Q: What does HSE give for LaAu₅ [P6/mmm, #191]?
A: The average volume per atom is 21.2 Å³ per atom.

Task: estimate the r²SCAN result for AuGaO₂ [R3̄m, #166] (pressure: 20 GPa).
Answer: average volume per atom 11.0 Å³ per atom

Task: estimate the SCAN+rVV10 result for Sn2SeS3 [R-3m] (+2.4% biaxial strain in the (0001) plane).
Answer: average volume per atom 25.0 Å³ per atom

Task: estimate the bond-order (force field) result for CdZn₄Te₅ [P3m1, #156] (biaxially strained by +2% in the (0001) plane).
Answer: average volume per atom 29.3 Å³ per atom

Q: What does GGA-PBEsol give for HIrS₂ [R3m, #160]?
A: The average volume per atom is 16.0 Å³ per atom.

Q: What does mBEEF give for Au₂HgSiS₃Te [Cm, #8]?
A: The average volume per atom is 26.7 Å³ per atom.

Q: What does MACE-MPA-0 (machine-learned potential) give for BaCuO2 [Cmcm]?
A: The average volume per atom is 16.8 Å³ per atom.

Task: estimate the MACE-MPA-0 (machine-learned potential) result for Mg₄SnGeO₈ [P3m1, #156].
Answer: average volume per atom 12.0 Å³ per atom

Q: What does rVV10 give for ScSb₂Se₂S₂Br [C2/m, #12] (-1% uniaxial deformation along [010])?
A: The average volume per atom is 25.8 Å³ per atom.

Q: What does r2SCAN+D4+SOC give for HgP2 [Pna21] (+1.5% uniaxial strain along [001])?
A: The average volume per atom is 22.6 Å³ per atom.

Task: estimate the GGA-PBEsol result for NaLi₂P [Fm3̄m, #225].
Answer: average volume per atom 14.9 Å³ per atom

Q: What does mBEEF give for V₄CrW [P2/m, #10]?
A: The average volume per atom is 13.2 Å³ per atom.

Task: estimate the DFT-LDA result for Hf2PdAl3 [R-3m].
Answer: average volume per atom 16.3 Å³ per atom

Task: estimate the MACE-MPA-0 (machine-learned potential) result for Nb₄TiMo [P3̄m1, #164].
Answer: average volume per atom 17.5 Å³ per atom

Q: What does PET-MAD-S 1.6+D3(BJ) (machine-learned potential) give for Fr₂Li₃I₂Br₃ [C2/m, #12]?
A: The average volume per atom is 34.3 Å³ per atom.

Q: What does r2SCAN+SOC give for HfNb2Mo3 [Cmmm]?
A: The average volume per atom is 17.1 Å³ per atom.

Q: What does PET-OMat-S (machine-learned potential) give for CrMn₂Ni [P4/mmm, #123] (+0.75% uniaxial deformation along [100])?
A: The average volume per atom is 12.2 Å³ per atom.

Task: estimate the r²SCAN result for Ba₂SbNbO₆ [C2/m, #12].
Answer: average volume per atom 15.3 Å³ per atom

Task: estimate the r²SCAN result for RuCu₇ [P4/mmm, #123].
Answer: average volume per atom 11.8 Å³ per atom

Task: estimate the SevenNet-0 (machine-learned potential) result for CaPdBr₅ [C2/c, #15].
Answer: average volume per atom 32.0 Å³ per atom

Task: estimate the r²SCAN result for NbPd₂ [Immm, #71].
Answer: average volume per atom 15.6 Å³ per atom

Q: What does r2SCAN+D3(BJ)-ATM give for SnC [P42/mnm] (+0.5% uniaxial strain along [001])?
A: The average volume per atom is 16.8 Å³ per atom.

Q: What does N12 give for VGeP [P4/nmm, #129]?
A: The average volume per atom is 13.4 Å³ per atom.

Task: estimate the HSE result for ZrNi₂Hg₃ [P6/mmm, #191].
Answer: average volume per atom 18.4 Å³ per atom